When monoclinic AgCu3P8 [P2_1, #4] is calculated with DFT (r2SCAN), the density is 4.53 g/cm^3, the ΔE vs. competing phases is 18 meV per atom and the atomisation energy per atom is 3.61 eV per atom. We ran DFT (r2SCAN) on orthorhombic BaRbSb [Pnma, #62] and found that its density is 4.36 g/cm^3, its ΔE vs. competing phases is 81 meV per atom and its atomisation energy per atom is 2.70 eV per atom. We ran r2SCAN+rVV10 on Cd8SbAsP2I4 [P1] and found that its density is 5.19 g/cm^3, its ΔE vs. competing phases is 25 meV per atom and its atomisation energy per atom is 2.16 eV per atom. When tetragonal InNaSb2 [P-42_1m, #113] is calculated with r2SCAN+rVV10, the density is 4.48 g/cm^3 and the atomisation energy per atom is 2.58 eV per atom. When Li2AgTaTe4 [P-42m] is calculated with DFT (r2SCAN), the density is 4.80 g/cm^3, the ΔE vs. competing phases is 20 meV per atom and the atomisation energy per atom is 3.51 eV per atom. We ran r2SCAN+rVV10 on ullmannite-type PdSbTe and found that its density is 8.31 g/cm^3, its ΔE vs. competing phases is -33 meV per atom, its atomisation energy per atom is 3.63 eV per atom and its total density of states (TDOS) at EF is 0.43 per eV per atom. When cubic AlNb6Pt [Pm-3, #200] is calculated with DFT (r2SCAN), the density is 9.34 g/cm^3, the ΔE vs. competing phases is 16 meV per atom, the atomisation energy per atom is 6.34 eV per atom and the total density of states (TDOS) at EF is 1.33 per eV per atom. We ran DFT (r2SCAN) on tetragonal NiPb2 [P4_2/mnm, #136] and found that its density is 10.77 g/cm^3, its ΔE vs. competing phases is 74 meV per atom, its atomisation energy per atom is 3.36 eV per atom and its total density of states (TDOS) at EF is 0.51 per eV per atom. As measured, B3BiO6 (C2) has a density of 5.01 g/cm³. When monoclinic B3BiO6 [P2_1, #4] (non-spin-polarized) is calculated with DFT (r2SCAN), the density is 6.31 g/cm^3 and the atomisation energy per atom is 6.08 eV per atom. When monoclinic PtS3Si [C2/m, #12] is calculated with r2SCAN+rVV10, the density is 5.08 g/cm^3, the ΔE vs. competing phases is 36 meV per atom and the atomisation energy per atom is 4.66 eV per atom. We ran DFT (r2SCAN) on CsCuPTe2Se [P21/c] and found that its density is 4.63 g/cm^3, its ΔE vs. competing phases is 29 meV per atom and its atomisation energy per atom is 3.00 eV per atom. When trigonal La4O15RaTi4 [P-3c1, #165] is calculated with DFT (r2SCAN), the density is 6.70 g/cm^3, the ΔE vs. competing phases is 35 meV per atom and the atomisation energy per atom is 6.83 eV per atom. We ran DFT (r2SCAN) on cubic Ag2GeLi [Fm-3m, #225] and found that its density is 7.62 g/cm^3, its ΔE vs. competing phases is 48 meV per atom, its atomisation energy per atom is 2.91 eV per atom and its total density of states (TDOS) at EF is 0.24 per eV per atom. We ran r2SCAN+rVV10 on orthorhombic As3SbSn2 [Imm2, #44] and found that its density is 6.74 g/cm^3, its atomisation energy per atom is 3.19 eV per atom and its total density of states (TDOS) at EF is 0.447 per eV per atom. When orthorhombic Al4Pt [Cmmm, #65] is calculated with DFT (r2SCAN), the density is 6.00 g/cm^3, the ΔE vs. competing phases is 88 meV per atom, the atomisation energy per atom is 4.51 eV per atom and the total density of states (TDOS) at EF is 0.29 per eV per atom. Experimentally, AlAs (F-43m) has a cohesive energy of 3.78 eV per atom (bulk 3D crystal). Experimentally, AlAs (zincblende, F-43m) has a density of 3.76 g/cm³. We ran r2SCAN+rVV10 on tetragonal AlAs [P4_2/mnm, #136] and found that its density is 3.56 g/cm^3, its ΔE vs. competing phases is 79 meV per atom and its atomisation energy per atom is 3.93 eV per atom.